Relaxed structures from a DFT study of B on Al's site next to a vacancy of N in AlN (P63mc)

They can include metastable forms and reference structures, such as a clean host or a free molecule. Learned potentials proposed many of the starting structures, and made any amorphous part.

A periodic cell (Al79BN79, charge +1), relaxed in HSE06:
159
Lattice="-12.4285 0 0 6.2142 -5.3817 9.9579 -1.5536 13.4542 0" pbc="T T T"
Al -12.441 1.765 0
Al -9.326 1.797 0.001
Al -3.108 1.783 0.004
Al -10.869 4.474 0
Al -1.542 4.468 -0.001
Al -9.302 7.176 0.004
Al -6.155 7.229 0.023
Al -7.787 9.907 0.019
Al -3.13 12.483 0.023
Al -9.346 12.572 0.003
Al -6.263 12.559 0.017
B -5.073 10.105 0.185
N -4.737 9.911 1.661
N -10.886 -0.902 1.895
N -7.781 -0.892 1.901
N -4.683 -0.886 1.902
N -1.562 -0.904 1.904
N -9.325 1.794 1.901
N -6.215 1.8 1.897
N -3.107 1.793 1.903
N -0.004 1.79 1.9
N -10.871 4.481 1.901
N -7.76 4.493 1.898
N -4.651 4.493 1.893
N -1.549 4.489 1.9
N -9.32 7.176 1.903
N -6.209 7.186 1.905
N -3.107 7.198 1.855
N 0.006 7.172 1.893
N -10.885 9.865 1.898
N -7.791 9.877 1.906
N -1.576 9.859 1.854
Al -3.143 8.991 2.4
Al -10.879 0.896 2.491
Al -7.77 0.903 2.489
Al -4.665 0.91 2.494
Al -1.552 0.899 2.494
Al -9.315 3.589 2.485
Al -6.207 3.595 2.485
Al -3.1 3.591 2.49
Al 0.004 3.586 2.491
Al -10.872 6.273 2.492
Al -7.768 6.282 2.493
Al -4.653 6.284 2.475
Al -1.55 6.286 2.479
Al -9.338 8.964 2.5
Al -6.245 8.973 2.464
Al -0.012 8.962 2.478
Al -10.885 11.66 2.49
Al -7.789 11.671 2.502
Al -4.678 11.686 2.463
Al -1.558 11.654 2.479
N -3.14 8.989 4.315
N -9.325 -1.797 4.389
N -6.218 -1.797 4.393
N -3.111 -1.804 4.357
N -0.002 -1.798 4.378
N -7.761 0.895 4.389
N -4.652 0.895 4.39
N -1.544 0.898 4.397
N 1.554 0.9 4.399
N -9.307 3.585 4.388
N -6.202 3.589 4.387
N -3.093 3.591 4.393
N 0.01 3.592 4.397
N -7.77 6.282 4.398
N -4.657 6.284 4.374
N -1.557 6.286 4.386
N 1.553 6.27 4.397
N -9.329 8.959 4.401
N -6.209 8.982 4.358
N -0.012 8.964 4.383
Al -7.771 -0.9 4.979
Al -4.662 -0.9 4.973
Al -1.554 -0.899 4.97
Al 1.552 -0.899 4.977
Al -9.312 1.791 4.972
Al -6.205 1.792 4.974
Al -3.099 1.795 4.98
Al 0.005 1.805 4.995
Al -7.755 4.482 4.971
Al -4.648 4.489 4.971
Al -1.541 4.489 4.985
Al 1.571 4.475 4.979
Al -9.331 7.165 4.997
Al -6.21 7.18 4.965
Al -3.112 7.192 4.953
Al 0.003 7.169 4.984
Al -7.774 9.863 4.977
Al -4.668 9.871 4.98
Al -1.57 9.863 4.956
Al 1.544 9.863 4.979
N -6.221 -3.607 6.879
N -3.109 -3.587 6.873
N -0.004 -3.595 6.864
N 3.104 -3.596 6.88
N -7.761 -0.909 6.877
N -4.654 -0.907 6.873
N -1.548 -0.89 6.875
N 1.557 -0.894 6.88
N -6.195 1.785 6.872
N -3.092 1.794 6.881
N 0.018 1.828 6.916
N 3.13 1.781 6.883
N -7.741 4.475 6.882
N -4.638 4.487 6.873
N -1.519 4.486 6.903
N 1.607 4.456 6.894
N -9.346 7.145 6.916
N -6.217 7.174 6.869
N -3.108 7.187 6.859
N 0.015 7.154 6.901
Al -6.209 -1.809 7.464
Al -3.099 -1.791 7.47
Al 0.004 -1.796 7.46
Al 3.111 -1.8 7.465
Al -7.74 0.88 7.459
Al -4.643 0.888 7.463
Al -1.536 0.909 7.473
Al 1.567 0.9 7.464
Al -6.182 3.575 7.457
Al -3.086 3.587 7.463
Al 0.052 3.626 7.504
Al 3.158 3.561 7.471
Al 1.544 6.218 7.505
Al -7.765 6.27 7.461
Al -4.658 6.281 7.457
Al -1.563 6.287 7.465
Al -6.216 8.964 7.469
Al -3.11 8.973 7.468
Al -0.001 8.962 7.461
Al 3.097 8.95 7.473
N -4.666 -4.5 9.368
N -1.556 -4.476 9.366
N 1.557 -4.504 9.365
N 4.636 -4.548 9.377
N -6.209 -1.819 9.367
N -3.09 -1.786 9.369
N 0.016 -1.784 9.363
N 3.114 -1.802 9.367
N -4.633 0.887 9.365
N -1.502 0.945 9.377
N 1.587 0.939 9.364
N 4.696 0.877 9.358
N -6.178 3.569 9.356
N -3.075 3.589 9.368
N -7.793 6.233 9.361
N -4.669 6.276 9.36
N -1.582 6.295 9.367
N 0.163 3.759 9.477
N 1.482 6.056 9.477
Al 3.166 1.815 9.911
Al 4.67 4.427 9.909
Al 0.001 -3.581 9.956
Al -1.533 -0.876 9.956
Al 1.571 -0.884 9.952
Al -6.185 1.778 9.951
Al -4.645 4.485 9.956
Al -6.228 7.158 9.955

A periodic cell (Al79BN79, net moment 1 μB), relaxed in HSE06:
159
Lattice="-12.4285 0 0 6.2142 -5.3817 9.9579 -1.5536 13.4542 0" pbc="T T T"
Al -12.387 1.709 0.015
Al -9.292 1.779 0.018
Al -6.193 1.805 0.006
Al -10.873 4.479 0.001
Al -7.768 4.487 -0.001
Al -4.649 4.476 0.001
Al -3.111 7.157 0.001
Al -10.935 9.942 0.018
Al -7.789 9.875 0.003
Al -9.332 12.592 0.021
Al -6.23 12.56 0.002
B -12.193 12.7 0.151
N -10.788 -0.847 1.743
N -1.521 -0.911 1.848
N -1.552 9.898 1.848
N -7.733 -0.881 1.914
N -4.644 -0.896 1.904
N -9.288 1.813 1.91
N -6.193 1.804 1.907
N -3.088 1.787 1.895
N 0.018 1.785 1.905
N -10.871 4.489 1.9
N -7.759 4.492 1.9
N -4.65 4.487 1.902
N -1.545 4.483 1.899
N -9.325 7.186 1.898
N -6.214 7.175 1.898
N -3.105 7.179 1.902
N -0.006 7.189 1.893
N -10.875 9.885 1.908
N -7.765 9.869 1.904
N -4.664 9.862 1.892
Al -1.491 11.695 2.399
Al -10.839 0.908 2.465
Al -7.744 0.908 2.503
Al -4.644 0.897 2.493
Al -1.536 0.883 2.47
Al -9.312 3.601 2.492
Al -6.204 3.597 2.496
Al -3.1 3.585 2.49
Al 0.006 3.583 2.484
Al -10.881 6.287 2.482
Al -7.77 6.286 2.486
Al -4.66 6.284 2.495
Al -1.555 6.281 2.488
Al -9.322 8.98 2.49
Al -6.213 8.967 2.493
Al -3.101 8.983 2.472
Al -0.006 8.987 2.468
Al -10.847 11.685 2.468
Al -7.747 11.66 2.5
Al -4.637 11.655 2.471
N 0.032 -1.777 4.329
N -9.315 -1.784 4.373
N -6.2 -1.802 4.403
N -3.092 -1.8 4.381
N -7.755 0.9 4.4
N -4.653 0.897 4.394
N -1.551 0.891 4.375
N 1.563 0.892 4.369
N -9.324 3.59 4.39
N -6.209 3.596 4.4
N -3.112 3.591 4.395
N -0.004 3.586 4.386
N -7.778 6.278 4.386
N -4.671 6.287 4.398
N -1.564 6.282 4.392
N 1.544 6.282 4.384
N -9.316 8.974 4.394
N -6.211 8.959 4.397
N -3.102 8.976 4.382
N -0.002 8.976 4.372
Al -7.756 -0.899 4.979
Al -4.646 -0.899 4.98
Al -1.534 -0.903 4.957
Al 1.567 -0.893 4.975
Al -9.316 1.793 4.973
Al -6.204 1.799 4.986
Al -3.101 1.795 4.979
Al 0.005 1.788 4.964
Al -7.772 4.487 4.978
Al -4.661 4.5 4.998
Al -1.557 4.487 4.979
Al 1.547 4.485 4.973
Al -9.329 7.174 4.973
Al -6.233 7.167 4.999
Al -3.118 7.181 4.988
Al -0.01 7.182 4.972
Al -7.755 9.857 4.997
Al -4.662 9.859 4.986
Al -1.548 9.883 4.955
Al 1.554 9.871 4.965
N -6.191 -3.612 6.909
N -3.122 -3.61 6.899
N 0.001 -3.581 6.862
N 3.112 -3.591 6.871
N -7.755 -0.909 6.883
N -4.653 -0.9 6.883
N -1.549 -0.905 6.866
N 1.56 -0.903 6.874
N -6.211 1.798 6.886
N -3.109 1.803 6.883
N -0.002 1.786 6.869
N 3.105 1.782 6.873
N -7.782 4.468 6.877
N -4.672 4.515 6.91
N -1.565 4.488 6.881
N 1.539 4.478 6.872
N -6.274 7.143 6.909
N -9.346 7.17 6.875
N -3.141 7.176 6.9
N -0.019 7.177 6.873
Al -6.2 -1.813 7.476
Al -3.104 -1.805 7.468
Al 0.005 -1.793 7.468
Al 3.115 -1.8 7.468
Al -7.766 0.891 7.466
Al -4.66 0.897 7.471
Al -1.558 0.894 7.462
Al 1.551 0.891 7.466
Al -6.222 3.595 7.467
Al -3.122 3.603 7.478
Al -0.015 3.582 7.463
Al 3.088 3.576 7.466
Al -7.829 6.245 7.521
Al -4.715 6.312 7.534
Al -1.574 6.283 7.471
Al 1.529 6.269 7.467
Al -6.21 8.91 7.533
Al -3.102 8.975 7.474
Al -0.001 8.971 7.46
Al 3.11 8.959 7.462
N -1.524 -4.466 9.373
N 1.564 -4.484 9.363
N 4.694 -4.541 9.358
N -6.189 -1.85 9.378
N -3.107 -1.807 9.369
N 0.005 -1.788 9.367
N 3.122 -1.813 9.369
N -4.675 0.904 9.372
N -1.571 0.903 9.365
N 1.547 0.884 9.366
N 4.664 0.882 9.367
N -6.252 3.637 9.363
N -3.156 3.633 9.379
N -0.029 3.581 9.364
N 3.072 3.553 9.362
N -1.584 6.287 9.372
N 1.51 6.265 9.362
N -4.591 -4.655 9.47
N -4.786 6.424 9.471
Al 1.531 4.472 9.947
Al 4.596 4.552 9.891
Al 3.143 7.087 9.891
Al 3.134 -3.616 9.952
Al 4.681 -0.922 9.956
Al -6.231 1.818 9.951
Al -3.126 1.818 9.955
Al -0.008 1.789 9.955

A periodic cell (Al79BN79, net moment 1 μB), relaxed in HSE06:
159
Lattice="-12.4285 0 0 6.2142 -5.3817 9.9579 -1.5536 13.4542 0" pbc="T T T"
Al -12.389 1.71 0.018
Al -9.294 1.779 0.021
Al -6.194 1.805 0.009
Al -10.874 4.48 0.003
Al -7.77 4.488 0.002
Al -4.651 4.477 0.004
Al -1.535 4.461 0.001
Al -9.342 7.2 0
Al -6.224 7.171 0
Al -3.113 7.157 0.004
Al -10.937 9.942 0.021
Al -7.79 9.876 0.006
Al -9.334 12.592 0.024
Al -6.232 12.56 0.004
B -12.195 12.701 0.154
N -10.79 -0.847 1.746
N -7.734 -0.881 1.917
N -4.646 -0.895 1.906
N -1.523 -0.911 1.851
N -9.29 1.814 1.913
N -6.194 1.804 1.91
N -3.09 1.788 1.898
N 0.017 1.786 1.908
N -10.872 4.49 1.903
N -7.761 4.493 1.903
N -4.651 4.488 1.905
N -1.547 4.483 1.902
N -9.327 7.187 1.901
N -6.216 7.176 1.9
N -3.107 7.179 1.904
N -0.008 7.189 1.896
N -10.877 9.885 1.911
N -7.766 9.87 1.907
N -4.665 9.862 1.895
N -1.554 9.899 1.851
Al -1.493 11.695 2.402
Al -10.841 0.908 2.467
Al -7.746 0.909 2.506
Al -4.646 0.898 2.495
Al -1.538 0.884 2.472
Al -9.314 3.602 2.494
Al -6.205 3.598 2.499
Al -3.101 3.586 2.493
Al 0.004 3.584 2.487
Al -10.882 6.288 2.485
Al -7.772 6.287 2.489
Al -4.662 6.284 2.498
Al -1.557 6.281 2.491
Al -9.324 8.98 2.493
Al -6.215 8.967 2.496
Al -3.103 8.983 2.475
Al -0.008 8.988 2.47
Al -10.848 11.686 2.47
Al -7.749 11.66 2.503
Al -4.639 11.655 2.473
N 0.03 -1.776 4.331
N -9.316 -1.784 4.376
N -6.202 -1.801 4.405
N -3.094 -1.799 4.384
N -7.756 0.901 4.403
N -4.655 0.897 4.397
N -1.553 0.892 4.378
N 1.561 0.893 4.372
N -9.325 3.591 4.393
N -6.211 3.596 4.402
N -3.114 3.592 4.398
N -0.006 3.586 4.388
N -7.78 6.279 4.388
N -4.673 6.287 4.401
N -1.566 6.283 4.395
N 1.542 6.282 4.387
N -9.317 8.974 4.397
N -6.213 8.96 4.4
N -3.103 8.977 4.385
N -0.004 8.977 4.375
Al -7.757 -0.898 4.982
Al -4.647 -0.899 4.983
Al -1.536 -0.902 4.96
Al 1.565 -0.892 4.978
Al -9.318 1.794 4.976
Al -6.206 1.8 4.988
Al -3.102 1.796 4.982
Al 0.003 1.789 4.967
Al -7.773 4.488 4.98
Al -4.662 4.5 5.001
Al -1.558 4.487 4.982
Al 1.545 4.486 4.976
Al -9.331 7.175 4.976
Al -6.235 7.167 5.001
Al -3.12 7.182 4.991
Al -0.011 7.183 4.975
Al -7.757 9.858 5
Al -4.663 9.86 4.989
Al -1.55 9.884 4.958
Al 1.553 9.872 4.968
N -6.192 -3.612 6.912
N -3.124 -3.609 6.901
N -0.001 -3.58 6.865
N 3.111 -3.59 6.874
N -7.757 -0.908 6.886
N -4.655 -0.9 6.886
N -1.551 -0.904 6.869
N 1.558 -0.902 6.876
N -6.213 1.798 6.889
N -3.111 1.803 6.886
N -0.004 1.787 6.872
N 3.103 1.783 6.876
N -7.784 4.469 6.88
N -4.674 4.516 6.913
N -1.567 4.488 6.883
N 1.537 4.478 6.875
N -6.275 7.144 6.911
N -9.348 7.171 6.878
N -3.143 7.177 6.903
N -0.021 7.178 6.876
Al -6.202 -1.812 7.479
Al -3.106 -1.805 7.471
Al 0.003 -1.793 7.47
Al 3.113 -1.8 7.471
Al -7.768 0.891 7.468
Al -4.662 0.897 7.473
Al -1.56 0.895 7.465
Al 1.55 0.892 7.469
Al -6.224 3.596 7.47
Al -3.124 3.603 7.481
Al -0.016 3.583 7.466
Al 3.086 3.577 7.469
Al -7.83 6.245 7.524
Al -4.717 6.313 7.537
Al -1.576 6.283 7.473
Al 1.528 6.27 7.469
Al -6.211 8.91 7.536
Al -3.103 8.975 7.477
Al -0.002 8.972 7.463
Al 3.109 8.96 7.464
N -1.526 -4.466 9.376
N 1.562 -4.483 9.366
N 4.692 -4.54 9.361
N -6.191 -1.85 9.381
N -3.108 -1.806 9.372
N 0.003 -1.787 9.37
N 3.12 -1.813 9.371
N -4.677 0.905 9.374
N -1.573 0.904 9.368
N 1.545 0.885 9.369
N 4.662 0.882 9.37
N -6.254 3.638 9.366
N -3.157 3.634 9.382
N -0.03 3.582 9.367
N 3.07 3.553 9.364
N -1.586 6.288 9.374
N 1.509 6.266 9.365
N -4.593 -4.654 9.473
N -4.788 6.424 9.474
Al 4.594 4.553 9.894
Al 3.142 7.088 9.894
Al 3.132 -3.616 9.955
Al -6.232 1.818 9.954
Al 1.53 4.473 9.95

A periodic cell (Al79BN79, charge -2, net moment 1 μB), relaxed in HSE06:
159
Lattice="-12.4285 0 0 6.2142 -5.3817 9.9579 -1.5536 13.4542 0" pbc="T T T"
Al -3.1 1.782 0
Al -6.208 12.528 0.015
Al -3.014 12.576 0.044
N -10.86 -0.889 1.902
N -7.756 -0.894 1.898
N -4.649 -0.895 1.904
N -1.539 -0.87 1.923
N -9.312 1.794 1.885
N -6.208 1.794 1.894
N -3.105 1.796 1.9
N 0.01 1.795 1.887
N -10.873 4.485 1.884
N -7.767 4.478 1.889
N -4.662 4.483 1.898
N -1.556 4.478 1.894
N -9.322 7.176 1.898
N -6.219 7.166 1.903
N -3.105 7.178 1.883
N -0.003 7.176 1.896
N -10.883 9.872 1.902
N -7.78 9.869 1.901
N -1.56 9.873 1.917
N -4.665 9.875 2.177
Al -10.866 0.901 2.484
Al -7.762 0.898 2.485
Al -4.656 0.895 2.491
Al -1.547 0.911 2.498
Al -9.319 3.588 2.475
Al -6.216 3.591 2.487
Al -3.112 3.592 2.488
Al 0.001 3.589 2.472
Al -10.878 6.283 2.473
Al -7.763 6.277 2.478
Al -4.657 6.293 2.47
Al -1.564 6.284 2.469
Al -9.323 8.975 2.476
Al -6.2 8.979 2.468
Al -3.129 8.983 2.487
Al -0.017 8.977 2.469
Al -7.754 11.65 2.487
Al -4.645 11.643 2.508
Al -10.867 11.661 2.486
Al -1.549 11.657 2.49
N -9.317 -1.791 4.389
N -6.212 -1.789 4.393
N 0.006 -1.787 4.397
N -3.104 -1.742 4.427
N -7.77 0.902 4.386
N -4.668 0.91 4.393
N -1.553 0.912 4.392
N 1.556 0.901 4.378
N -9.327 3.583 4.365
N -6.228 3.592 4.389
N -3.118 3.588 4.386
N -0.009 3.582 4.36
N -7.775 6.263 4.383
N -4.659 6.275 4.382
N -1.552 6.27 4.373
N 1.553 6.273 4.375
N -6.256 8.948 4.409
N -3.071 8.946 4.421
N -9.33 8.971 4.382
N 0.006 8.969 4.382
Al -4.663 9.864 4.869
Al -7.766 -0.892 4.978
Al -4.661 -0.885 4.989
Al -1.547 -0.882 4.989
Al 1.558 -0.89 4.978
Al -9.326 1.805 4.987
Al -6.221 1.804 4.987
Al -3.109 1.799 4.987
Al 0.003 1.799 4.978
Al -7.792 4.478 4.999
Al -4.672 4.487 4.983
Al -1.556 4.481 4.97
Al 1.545 4.468 4.959
Al -9.32 7.174 4.961
Al -6.22 7.169 4.969
Al -3.101 7.167 4.978
Al -0.003 7.172 4.959
Al -7.773 9.861 4.977
Al -1.547 9.862 4.977
Al 1.553 9.864 4.972
N -3.102 -3.585 6.836
N 1.514 4.458 6.827
N -6.219 -3.585 6.882
N 0.015 -3.587 6.883
N 3.11 -3.591 6.877
N -7.77 -0.894 6.875
N -4.668 -0.886 6.889
N -1.543 -0.892 6.887
N 1.56 -0.896 6.877
N -6.224 1.803 6.883
N -3.11 1.796 6.884
N -0.001 1.78 6.857
N 3.097 1.801 6.871
N -7.802 4.483 6.897
N -4.682 4.48 6.883
N -1.573 4.485 6.855
N -9.32 7.176 6.856
N -6.207 7.17 6.865
N -3.102 7.165 6.881
N 0.004 7.169 6.86
Al -3.104 -1.799 7.441
Al 1.563 6.239 7.405
Al -6.201 8.97 7.436
Al -3.109 8.97 7.436
Al -6.218 -1.791 7.467
Al 0.008 -1.792 7.467
Al 3.108 -1.794 7.466
Al -7.783 0.909 7.476
Al -4.669 0.911 7.478
Al -1.546 0.906 7.483
Al 1.552 0.909 7.473
Al -6.255 3.6 7.501
Al -3.115 3.595 7.482
Al -0.016 3.579 7.507
Al -7.767 6.281 7.476
Al -4.661 6.275 7.466
Al -1.546 6.265 7.464
Al 0.007 8.955 7.464
Al 3.109 8.96 7.466
Al 3.049 3.614 7.626
N -0.11 3.52 9.317
N 1.577 6.321 9.325
N -7.679 6.358 9.347
N -4.634 -4.466 9.35
N -1.541 -4.484 9.352
N 1.568 -4.509 9.368
N 4.674 -4.48 9.37
N -6.206 -1.801 9.365
N -3.104 -1.792 9.352
N 0.011 -1.801 9.367
N 3.107 -1.809 9.366
N 4.683 0.846 9.364
N -4.67 0.914 9.373
N -1.561 0.877 9.375
N 1.562 0.893 9.367
N -6.286 3.624 9.388
N -3.15 3.601 9.376
N -4.633 6.287 9.366
N -1.537 6.275 9.364
B 2.368 5.165 9.549
Al -6.193 -3.588 9.943
Al -3.09 -3.58 9.94
Al 0.013 -3.596 9.947
Al -4.658 -0.886 9.94
Al -1.548 -0.899 9.946
Al -6.246 1.823 9.949
Al -3.101 1.806 9.95
Al 0.012 1.834 9.948
Al 3.144 1.863 9.897
Al -1.523 4.457 9.947
Al -3.084 7.171 9.948
Al 1.562 -0.886 9.955
Al 4.663 -0.912 9.954
Al -4.707 4.491 9.956
Al 4.407 4.525 9.954
Al -6.164 7.197 9.954

A periodic cell (Al79BN79, charge -3), relaxed in HSE06:
159
Lattice="-12.4285 0 0 6.2142 -5.3817 9.9579 -1.5536 13.4542 0" pbc="T T T"
Al -3.106 1.772 0.007
Al -1.551 4.47 0.008
Al -12.492 7.223 0.006
Al -12.43 12.539 0
Al -6.256 12.534 0.041
Al -3.051 12.487 0.039
Al -3.022 7.298 0.093
B -4.143 10.416 0.393
N -4.678 9.998 1.79
N -10.86 -0.878 1.91
N -7.78 -0.894 1.901
N -4.69 -0.866 1.939
N -9.317 1.8 1.886
N -6.224 1.789 1.882
N -3.111 1.797 1.911
N 0.009 1.794 1.898
N -10.876 4.485 1.887
N -7.765 4.491 1.887
N -4.67 4.465 1.889
N -1.543 4.461 1.91
N -9.329 7.181 1.886
N -6.2 7.187 1.897
N -0.007 7.168 1.917
N -10.879 9.868 1.91
N -7.794 9.883 1.897
N -1.541 -0.861 1.95
N -3.12 7.062 2.042
N -1.509 9.907 2.007
Al -3.083 8.959 2.287
Al -6.197 9.016 2.385
Al -10.866 0.901 2.489
Al -7.774 0.897 2.483
Al -4.672 0.918 2.501
Al -1.546 0.918 2.504
Al -9.322 3.595 2.47
Al -6.215 3.58 2.462
Al -3.11 3.597 2.495
Al 0.008 3.583 2.489
Al -4.681 6.249 2.517
Al -10.88 6.285 2.48
Al -7.765 6.305 2.457
Al -1.544 6.255 2.532
Al -9.331 8.972 2.48
Al -0.016 8.975 2.492
Al -10.886 11.653 2.493
Al -7.784 11.661 2.496
Al -4.668 11.726 2.523
Al -1.539 11.66 2.504
N -6.201 3.569 4.341
N -7.776 6.303 4.345
N -6.203 8.988 4.332
N -3.127 8.972 4.339
N -9.322 -1.796 4.4
N -6.222 -1.79 4.399
N -3.11 -1.777 4.41
N 0.008 -1.767 4.424
N -7.768 0.898 4.378
N -4.662 0.905 4.4
N -1.554 0.914 4.404
N 1.563 0.907 4.385
N -9.318 3.593 4.351
N -3.109 3.59 4.394
N 0.001 3.579 4.378
N -4.69 6.259 4.415
N -1.524 6.266 4.432
N 1.563 6.269 4.379
N 0.018 8.944 4.423
N -9.321 8.963 4.394
Al -7.748 4.499 4.91
Al -3.112 7.18 4.926
Al -1.564 9.855 4.919
Al -7.775 -0.89 4.988
Al -4.67 -0.89 4.989
Al -1.546 -0.883 4.99
Al 1.561 -0.882 4.997
Al -9.315 1.816 4.986
Al -6.223 1.802 4.985
Al -3.108 1.804 4.997
Al 0.012 1.798 4.994
Al -4.676 4.476 4.995
Al -1.546 4.475 5.001
Al 1.558 4.477 4.984
Al -9.326 7.16 4.993
Al -6.226 7.187 4.961
Al 0.029 7.154 5.024
Al -7.76 9.857 4.962
Al -4.65 9.858 4.953
Al 1.555 9.858 4.99
N -7.689 4.515 6.736
N 1.532 4.457 6.845
N -6.216 -3.599 6.873
N -3.109 -3.587 6.867
N 0.009 -3.598 6.861
N 3.116 -3.595 6.895
N -7.768 -0.896 6.881
N -4.667 -0.895 6.887
N -1.553 -0.896 6.888
N 1.57 -0.885 6.897
N -6.219 1.793 6.872
N -3.108 1.79 6.894
N 0.011 1.776 6.875
N 3.121 1.813 6.859
N -4.659 4.475 6.881
N -1.562 4.475 6.882
N -9.335 7.148 6.898
N 0.043 7.138 6.94
N -6.219 7.187 6.859
N -3.102 7.173 6.857
Al -4.669 6.276 7.448
Al -3.103 8.962 7.443
Al -6.222 -1.801 7.469
Al -3.108 -1.795 7.463
Al 0.012 -1.797 7.454
Al 3.114 -1.797 7.48
Al -7.782 0.918 7.495
Al -4.677 0.909 7.486
Al -1.54 0.906 7.488
Al 1.588 0.935 7.497
Al -6.248 3.603 7.494
Al -3.113 3.593 7.493
Al 0.01 3.579 7.53
Al 3.171 3.679 7.541
Al -7.771 6.231 7.497
Al -1.551 6.265 7.469
Al 0.008 8.946 7.469
Al 3.109 8.935 7.483
Al -6.214 8.957 7.468
Al 1.596 6.171 7.587
N -0.131 3.522 9.34
N -4.65 -4.481 9.367
N -1.554 -4.484 9.354
N 1.552 -4.504 9.376
N 4.654 -4.515 9.386
N -6.213 -1.821 9.367
N -3.11 -1.795 9.363
N 0.011 -1.794 9.359
N 3.109 -1.815 9.378
N 4.672 0.837 9.374
N -4.683 0.901 9.378
N -1.56 0.877 9.379
N 1.597 0.927 9.388
N -6.272 3.596 9.359
N -3.164 3.598 9.381
N -7.724 6.317 9.359
N -4.662 6.283 9.357
N -1.581 6.28 9.374
N 1.511 6.22 9.54
Al -3.106 -3.588 9.945
Al 0.003 -3.591 9.94
Al -4.672 -0.89 9.947
Al -1.55 -0.897 9.945
Al 1.572 -0.866 9.949
Al -3.118 1.805 9.943
Al 0.026 1.831 9.942
Al 4.138 4.373 9.888
Al -1.558 4.461 9.936
Al -6.214 -3.613 9.955
Al -4.746 4.478 9.951
Al -3.124 7.167 9.951
